First-principles data

Compound  Symmetry  System  Theory  Remark  Result
[Fe(C<sub>2</sub>H<sub>3</sub>O<sub>3</sub>)(H<sub>2</sub>O)<sub>4</sub>]²⁺(aq)  -  octahedral, sextet, ligand bound by 1 alcohol O and 1 carboxyl O, protonated at carboxyl O; ligand, in any protonation state: glycolate  ωB97M-V/SMD//B3LYP-D4 with 12 explicit outer waters  -  total IAO charge of the explicit outer hydration shell 0.71 e
Si substituting for Mo at the coincidence interface of tetragonal MoSi2(110) with Ti-terminated TiN(111)  -  one antisite atom per 0.71 nm², matched at 4:9 surface cells, rotated by 0.1°, TiN strained by 0.9% and 0.6%  PBEsol  the same calculation in r2SCAN missed its lab check; an idealized interface, with no sites tried inside the TiN; the conductor would break within itself first  Rice–Wang cohesion change ΔW<sub>sep</sub> per antisite atom on the TiN fracture surface (negative means embrittling, positive means strengthening) -0.37 eV
CH<sub>2</sub>OH* → HCHO* + H* on the Si-terminated NbSi<sub>2</sub>(10-12) surface  -  -  optB88-vdW//rev-vdW-DF2  not checked against measurements; the surface itself rearranges  reaction energy with each species adsorbed separately -0.73 eV
Sb solute occupying a host-atom site in the Σ5 (310)/[001] symmetric tilt GB of fcc Cu  -  one Sb atom per 0.20 nm² of boundary, pulled along its normal at 0 K with the lateral lattice held, 40-site bicrystal 3.6 Å across at its narrowest with boundaries 12 Å apart, strain counted from the clean bicrystal's length  r2SCAN  not fully relaxed  largest void radius r<sub>void</sub> to the nearest atomic center at ε = 18% 2.5 Å; largest lateral slip between neighbouring atoms (at 18% strain) 0.4 Å
Si  Fd-3m  Bi replacing Si at the coherent twin interface with (111) twin plane, charge +1  r2SCAN (VASP)  -  Bader charge of Bi at the site nearest the fault plane -0.3 e; d<sub>min</sub>(Bi–Si) at the site closest to the fault plane 2.622 Å; distance of the Bi atom from its nominal position when occupying the site nearest the fault plane 0.01 Å; Q<sub>Bader</sub>(Bi), far from the fault -0.3 e; smallest bismuth–silicon separation well away from the fault 2.620 Å; off-center displacement of Bi far from the fault 0.00 Å
third transition state in the aqueous cleavage of the Sn-O bond of Sn(OH)3-OSi(OH)3 (a cluster model of a silicate of Sn) by HF with H3O⁺  -  3 further explicit waters, etchant at 1 mol/L, its parts already together, a path on which the metal first binds the new group; at this point: Sn-O breaks  ωB97M-V/SMD//B3LYP-D4  -  Sn-O WBO (bond to leaving group) 0.04; q<sub>IAO</sub>(central Sn) 2.07 e; q<sub>IAO</sub>(leaving O) -0.89 e
(OH + H)/Ge(100)-(2×1) with one pair on every dimer and all pairs oriented alike along the row  -  band of the antisymmetric C-H stretch of CH3 bonded to N (the lower in wavenumber of 2 such; 9 modes per cell) at the reacting site after the step O-H* + Hf(NMe2)4 → O-Hf(NMe2)3* + HNMe2, 1.3 nm² cell  r2SCAN+rVV10  the product may have lower forms  d<sub>avg</sub> of the bonds involved in the stretching mode 1.101 Å; Cartesian interatomic force constant along the bond 27.6 eV/Å²
free-standing (100) slab of monoclinic (P21/c) HfO<sub>2</sub> with 6 cation layers  -  2×1 cell, bare  r2SCAN+rVV10  not checked against measurements; the k-mesh can miss a band edge  average ionization potential of the two surfaces 7.56 eV; electron affinity E<sub>vac</sub> − E<sub>C</sub> (avg. of both sides) 3.37 eV; calculated band-gap energy (counting any surface states) 4.19 eV
HBr on the OH/H-terminated Si<sub>0.5</sub>Ge<sub>0.5</sub>(100) surface (OH on each dimer's Si, H on its Ge, on alternate sides of the row)  -  coverage 0.82 per nm², intact  RPBE-D3//r2SCAN+rVV10  not checked against measurements; one random arrangement of the alloy  ΔE<sub>ads</sub> (negative means binding) -0.42 eV
MoAl<sub>5</sub>  R-3c  -  r2SCAN with spin–orbit coupling  not checked against measurements  λ<sub>e</sub>-ph 0.308; λ<sub>tr</sub> (∥ a) 0.305; λ<sub>tr</sub> along the c axis 0.344; ω<sub>log</sub> 27.5 meV
MoHfGe  Pnma  r2SCAN structure, axes b < a < c  PBEsol  -  ρλ along the a axis at constant λ 19.9 ×10⁻¹⁶ Ω m²; resistivity–mean free path product for transport along b, constant-λ approximation 25.5 ×10⁻¹⁶ Ω m²; ρ₀λ product along c (constant mean free path approximation) 20.1 ×10⁻¹⁶ Ω m²; ρλ product (constant mean free path, from the direction-averaged conductivity) 21.5 ×10⁻¹⁶ Ω m²
reaction Ni(tmeda)Cl2* → Ni(CH3N(CH3)CH2CHN(CH3)CH3)Cl2* + H* on Al/Ni-terminated NiAl(110)  -  tmeda: tetramethylethylenediamine  RPBE//rev-vdW-DF2  this method puts whole depositions too far uphill; may be bound too weakly, as this method favours another spin  reaction energy with each species adsorbed separately 0.24 eV
NaCl-type Al<sub>0.75</sub>Sc<sub>0.25</sub>N with Ge on 12.5% of cation sites, compensated by 4.17% cation-site vacancies  -  stress-free, one quasi-random Al28Sc12Ge6N48 cell  r2SCAN  not checked against measurements  a 4.194 Å
amorphous In-Ga oxide (In:Ga = 1:1)  -  O atom (bonded to 3 In and 1 Ga at 1.91 to 2.34 Å), defect-free, quenched sample 3  r2SCAN with semicore states  such values missed their lab check; a learned potential made the glass  ¹⁷O C_Q -2.00 MHz
InGaZnO<sub>4</sub> (amorphous, low density, 5.53 g/cm³)  -  Ga atom (bonded to 5 O; to 4 O without the defect; 3.00 Å from the defect) at interstitial H (charge -1; as a hydroxyl; nearest metals Ga at 2.3 Å, Zn at 2.6 Å, In at 2.8 Å, In at 2.8 Å and Zn at 2.9 Å)  LAK on r2SCAN geometries  such values missed their lab check; a learned potential made the glass; it may ionize in a larger cell; metals trap two of the electrons, and in HSE06 such forms are almost never as stable as charge +1; includes a lasting rearrangement of the glass  ⁷¹Ga NMR quadrupolar coupling parameter C_Q -17.7 MHz
gas-phase ion-pair formation e⁻ + isoprene → CH3C(CH2)CHCH⁺ (rearranged) + H⁻ + e⁻  -  parent molecule: 2-methyl-1,3-butadiene  CCSD(T)//ωB97X-D3(BJ)  not checked against measurements  minimum energy thermochemically required for the reaction at 0 K 10.95 eV